Simulation summary

Compound & System & Theory & Remark & Ionisation energy [eV] \\
\hline
HfNI & sheet, +2% biaxial strain in its plane & rSCAN & - & 5.56 \\
MoSeTe & freestanding sheet & DFT-PBE & doubtful & 4.79 \\
zirconium(IV) molybdate (ZrMo2O8) & freestanding sheet, +0.8% uniaxial strain in its plane, at right angles to a shortest lattice vector & PBE+U & - & 8.78 \\
SnSb2Te4 & freestanding sheet, +1.5% biaxial strain in its plane & DFT-r2SCAN & - & 5.14 \\
InGaS2 & sheet & DFT-PBEsol & doubtful & 6.20 \\
WMoTe4 & freestanding sheet, +0.8% biaxial strain in its plane & DFT-r2SCAN & - & 4.99 \\
platinic oxide (PtO2) & freestanding sheet & optB88-vdW & - & 7.41 \\
Hf2SSe3 & freestanding sheet, +6% biaxial strain in its plane & SCAN & - & 6.49 \\
NiCl2 & sheet, on the lattice of ZnCl2 & DFT-PBE & - & 6.91 \\
PtSSe & freestanding sheet & DFT-PBEsol & doubtful & 6.31 \\
MoSSe & sheet & DFT (LDA) & doubtful & 6.25 \\
plumbous oxide (PbO) & freestanding sheet & DFT-HSE06 & - & 5.14 \\
InGaSSe & freestanding sheet & HSEsol & - & 6.61 \\
Bi2STe2 & sheet & DFT-PBE & doubtful & 5.99 \\
silver monobromide (AgBr) & freestanding sheet & PBEsol+SOC & - & 6.21 \\
InSbTe3 & sheet & DFT-PBE & doubtful & 4.96 \\
MnCdCl4 & sheet & vdW-DF & - & 6.78 \\
ZrTiSeS3O2 & freestanding sheet, +1% biaxial strain in its plane & DFT-HSE06 & doubtful & 5.90 \\
Sn3Se5S & freestanding sheet, +1% biaxial strain in its plane & DFT (LDA) & - & 6.46 \\
Sb2STe2 & freestanding sheet & DFT-PBEsol & doubtful & 5.72 \\
WSSe & freestanding sheet & HSE06@PBE & doubtful & 5.24 \\
SnMgO2 & freestanding sheet & PW91 & doubtful & 3.83 \\
InGaSeTe & freestanding sheet & revPBE & doubtful & 5.31 \\
SnGeBi4Te8 & freestanding sheet, +3% uniaxial strain in its plane, at right angles to a shortest lattice vector & rev-vdW-DF2 & - & 5.10 \\
platinum(IV) selenide (PtSe2) & freestanding sheet, +1% uniaxial strain in its plane, at right angles to a shortest lattice vector & PBEsol+SOC & - & 5.54 \\
CdSb2SnS6 & freestanding sheet & optB88-vdW & - & 6.12 \\
BiInSe2Te & freestanding sheet & DFT-PBE & doubtful & 5.91 \\
SnSSe & sheet, -1.2% uniaxial strain along a shortest lattice vector & PBEsol+SOC & doubtful & 6.20 \\
Mo2SSe3 & freestanding sheet, -0.75% biaxial strain in its plane & DFT-r2SCAN & doubtful & 5.82 \\
moly disulfide (MoS2) & freestanding sheet & DFT-PBE & - & 5.94 \\
W2S3Se & sheet & HSEsol & doubtful & 5.78 \\
GeBi2Te4 & sheet & DFT-HSE06 & - & 5.55 \\